DFT results

Ca2MgGaN3 in Cm by LDA → net magnetization 0.00 μB/atom
LaZnSn in P-6m2 by r2SCAN → density ρ 6.76 g/cm^3, DOS at the Fermi level 0.47 per eV per atom